r²SCAN with HSE06 band edges + a polaron self-interaction correction gives K on Ge's site in rutile GeO2 (P42/mnm) (in the growth that favours it most, with chemical potentials relative to the elements of -3.05 eV for K and -3.25 eV for Ge) (remark: not converged with the cell's size; not checked against measurements) a formation energy (charge -2, Fermi level at VBM) of 13.33 eV and an energy of defect formation with the Fermi level at the gap centre of 9.58 eV.

HISS predicts that interstitial hydrogen in amorphous indium tin zinc oxide (In:Sn:Zn = 3:1:2) (mean over sites, Fermi level at the conduction band minimum, against ½H2) (remark: a learned potential made the glass; not checked against measurements; some of its traps are shallow in r2SCAN, and may ionise in a larger cell) has a formation energy at charge -1 of 0.45 eV.